DFT results

With r²SCAN with HSE06 band edges, we obtain for an interstitial Ti atom in argutite (GeO2) (remark: a lower state may be missing; an unsure finite-size correction) a ZPL energy for hole capture by the +2 charge state of 1.99 eV, a relaxation energy E_rel (hole capture, initial charge +2) of 1.13 eV, a mean phonon energy of the q → q + 1 hole-capture transition with q = +2 of 76 meV, a lower-bound estimate of the Huang–Rhys parameter S for hole trapping in charge state +2 of 14.9, a classical nonradiative hole-trapping barrier (defect charge +2 before capture) of 0.17 eV and a PL FWHM (300 K, hole capture, initial charge +2) of 0.73 eV.
With DD-RSH-CAM, we obtain for In replacing Zn in tetragonal ordered Mg0.5Zn0.5Se [#115] (alloy with an ordered atomic arrangement) (remark: a lower state may be missing; a charge may not be stable; this method missed its lab check on levels) a ZPL energy for hole capture by the 0 charge state of 3.40 eV, a relaxation energy E_rel (hole capture, initial charge 0) of 0.54 eV, a mean phonon energy of the q → q + 1 hole-capture transition with q = 0 of 25 meV, a lower-bound estimate of the Huang–Rhys parameter S for hole trapping in charge state 0 of 22.1, a classical nonradiative hole-trapping barrier (defect charge 0 before capture) of 3.76 eV and an emission peak energy for radiative hole capture in charge state 0 of 2.86 eV.
With HSE06 hybrid DFT, we obtain for Re replacing Ti in cubic perovskite TiSrO3 (remark: a less sure level) a ZPL energy for hole capture by the +2 charge state of 2.05 eV, a relaxation energy E_rel (hole capture, initial charge +2) of 1.00 eV, a mean phonon energy of the q → q + 1 hole-capture transition with q = +2 of 84 meV, a lower-bound estimate of the Huang–Rhys parameter S for hole trapping in charge state +2 of 11.9, a classical nonradiative hole-trapping barrier (defect charge +2 before capture) of 0.27 eV and an emission peak energy for radiative hole capture in charge state +2 of 1.05 eV.
With r²SCAN with HSE06 band edges, we obtain for an interstitial Ti atom in cubic ordered Ga0.875Al0.125As [#216] (alloy with an ordered atomic arrangement) (remark: a lower state may be missing) a zero-phonon line for electron capture in charge state +2 of 1.00 eV, a Franck–Condon shift for electron capture at charge +2 of 0.11 eV, a mean phonon energy of the q → q − 1 electron-capture transition with q = +2 of 25 meV, a lower bound on the electron–phonon coupling strength (Huang–Rhys S) for electron capture at defect charge +2 of 4.3, a classical barrier for electron capture by multiphonon emission at a center of charge +2 of 1.81 eV and a full width at half maximum of the emission band at 300 K for electron capture at charge +2 of 0.18 eV.
With r²SCAN with HSE06 band edges, we obtain for W on Zn's site in MgZn3Se4 [P-43m] (an ordered alloy) a ZPL energy for hole capture by the +1 charge state of 1.38 eV, a relaxation energy E_rel (hole capture, initial charge +1) of 0.46 eV, a mean phonon energy of the q → q + 1 hole-capture transition with q = +1 of 24 meV, a lower-bound estimate of the Huang–Rhys parameter S for hole trapping in charge state +1 of 19.0, a classical nonradiative hole-trapping barrier (defect charge +1 before capture) of 0.46 eV and a PL FWHM (300 K, hole capture, initial charge +1) of 0.38 eV.
Calculations on an interstitial Ti atom in rock-salt PbSe with HSE06 hybrid DFT (remark: a lower state may be missing; a charge may not be stable; this method missed its lab check on levels) yield a zero-phonon line for electron capture in charge state +4 of 0.45 eV, a Franck–Condon shift for electron capture at charge +4 of 0.38 eV, a mean phonon energy of the q → q − 1 electron-capture transition with q = +4 of 20 meV, a lower bound on the electron–phonon coupling strength (Huang–Rhys S) for electron capture at defect charge +4 of 19.0 and a classical barrier for electron capture by multiphonon emission at a center of charge +4 of 0.00 eV.
With DD-RSH-CAM, we obtain for Pt replacing Al in B3 AlSb a zero-phonon line for electron capture in charge state 0 of 1.10 eV, a Franck–Condon shift for electron capture at charge 0 of 0.19 eV, a mean phonon energy of the q → q − 1 electron-capture transition with q = 0 of 24 meV, a lower bound on the electron–phonon coupling strength (Huang–Rhys S) for electron capture at defect charge 0 of 8.1, a classical barrier for electron capture by multiphonon emission at a center of charge 0 of 1.05 eV and an Eem (radiative e⁻ capture, initial charge 0) of 0.90 eV.
With r²SCAN with HSE06 band edges, we obtain for O replacing P in cubic ordered In0.25Al0.75P [#215] (alloy with an ordered atomic arrangement) (remark: this method missed its lab check on levels) a ZPL energy for hole capture by the -1 charge state of 1.39 eV, a relaxation energy E_rel (hole capture, initial charge -1) of 0.59 eV, a mean phonon energy of the q → q + 1 hole-capture transition with q = -1 of 28 meV, a lower-bound estimate of the Huang–Rhys parameter S for hole trapping in charge state -1 of 20.7, a classical nonradiative hole-trapping barrier (defect charge -1 before capture) of 0.27 eV and a PL FWHM (300 K, hole capture, initial charge -1) of 0.43 eV.
With DD-RSH-CAM, we obtain for Pb on Al's site in YAl3N4 [Cm] (an ordered alloy, on the 2a site with 4 N neighbours at a mean 1.96 Å) (remark: a charge may not be stable; this method missed its lab check on levels) a ZPL energy for hole capture by the 0 charge state of 2.52 eV, a relaxation energy E_rel (hole capture, initial charge 0) of 0.96 eV, a mean phonon energy of the q → q + 1 hole-capture transition with q = 0 of 53 meV, a lower-bound estimate of the Huang–Rhys parameter S for hole trapping in charge state 0 of 18.0, a classical nonradiative hole-trapping barrier (defect charge 0 before capture) of 0.64 eV and an emission peak energy for radiative hole capture in charge state 0 of 1.57 eV.
Calculations on Sn replacing Mg in cubic ordered Mg0.125Zn0.875Se [#216] (alloy with an ordered atomic arrangement) with r²SCAN with HSE06 band edges yield a ZPL energy for hole capture by the +1 charge state of 1.31 eV, a relaxation energy E_rel (hole capture, initial charge +1) of 0.44 eV, a mean phonon energy of the q → q + 1 hole-capture transition with q = +1 of 22 meV, a lower-bound estimate of the Huang–Rhys parameter S for hole trapping in charge state +1 of 20.2, a classical nonradiative hole-trapping barrier (defect charge +1 before capture) of 0.44 eV and a PL FWHM (300 K, hole capture, initial charge +1) of 0.36 eV.
Calculations on interstitial Ni in ceria (CeO2) [Fm-3m] with HSE06 hybrid DFT (remark: a lower state may be missing; this method missed its lab check on levels) yield a ZPL energy for hole capture by the +1 charge state of 2.62 eV, a relaxation energy E_rel (hole capture, initial charge +1) of 1.32 eV, a mean phonon energy of the q → q + 1 hole-capture transition with q = +1 of 39 meV, a lower-bound estimate of the Huang–Rhys parameter S for hole trapping in charge state +1 of 33.5, a classical nonradiative hole-trapping barrier (defect charge +1 before capture) of 0.32 eV and an emission peak energy for radiative hole capture in charge state +1 of 1.30 eV.
With HSE06 hybrid DFT, we obtain for W on Zn's site in zinc-blende ZnS [F-43m] a zero-phonon line for electron capture in charge state +2 of 1.86 eV, a Franck–Condon shift for electron capture at charge +2 of 0.28 eV, a mean phonon energy of the q → q − 1 electron-capture transition with q = +2 of 31 meV, a lower bound on the electron–phonon coupling strength (Huang–Rhys S) for electron capture at defect charge +2 of 9.2, a classical barrier for electron capture by multiphonon emission at a center of charge +2 of 2.23 eV and an Eem (radiative e⁻ capture, initial charge +2) of 1.58 eV.